Simulation summary

AlAsSe3 [C2/m], neutral Se vacancy (next to 2 Al and 1 As), 30-atom cell by HISS => calculated largest energy gap near the Fermi level 1.449 eV, calculated electronic gap between occupied and empty levels 0.663 eV
NiYP$_2$ [I$\bar{4}$m2], As at the P position, substitution level 1/18 by GAM => substitution energy 0.6 eV
Ag$_7$MgBa$_2$ [P$\bar{4}$m2] by LDA => DOS near E$_F$ (about ±0.4 eV) 0.384 states/eV per atom
IrBiP [P21/c] by HSE06 => calculated E$_g$ (direct) 0.616 eV, hole conductivity effective mass (directional harmonic mean) 0.339 mₑ
(110) Ru$_4$Y$_5$Ca surface [P4/mmm], 9.6 Å thick film by HSE06 => E$_{vac}$ − E$_F$ 3.3 eV
MnNbLaGe$_2$ [I$\bar{4}$m2] by PBEsol+DMFT => largest paramagnetic-state d-shell local moment at long times 2.378 μB, max. instantaneous d moment 2.942 μB
Zn$_3$Mg$_4$O$_7$ [R3], neutral missing O atom (site 1 of 3), supercell size: 28 atoms by r2SCAN => average outward displacement of the defect's nearest neighbors -0.045 Å, maximum host-atom displacement Δr$_{max}$ 0.347 Å
Al$_4$Ga$_3$CuBa$_2$ [C222], Pb at the Ga position (5-fold site), substitution level 1/9 by r2SCAN+SOC => DOS near E$_F$ (about ±0.4 eV) 0.323 states/eV per atom
NaSrRhF6 [P312] by PBEsol => E$_f$ -2.6 eV/atom
Sc$_2$TeSe [R3m] by PBEsol => E$_f$ -1.5 eV/atom
In$_6$ZnY [P4/mmm], neutral missing Y atom, supercell size: 32 atoms by r2SCAN => average outward displacement of the defect's nearest neighbors -0.135 Å, maximum host-atom displacement Δr$_{max}$ 0.225 Å
Sn$_2$Cd$_2$Pb$_4$AsTe$_7$ [Cm], two solute atoms far from each other by HSE06 (remark: doubtful: it includes the strain energy of another functional's geometry) => binding energy E$_b$ of the defect pair (negative for attraction) -0.024 eV
(110) Zn$_6$PdSc$_2$ surface [C2/m], 9.5 Å thick film by r2SCAN => surface energy 1.2 J m-2
RhSn2 [Fm-3m], Bi substituting for Sn, 1 in 16 by r2SCAN => DOS near E$_F$ (about ±0.4 eV) 0.351 states/eV per atom
Sn$_3$Si$_4$ [C2/m], neutral missing Si atom (site 2 of 4), supercell size: 42 atoms by HISS => DOS near E$_F$ (about ±0.4 eV) 0.099 states/eV per atom
(010) GaIn$_3$PSb$_3$ surface [Cm], 4.4 Å thick film by PBEsol => ionization energy 4.9 eV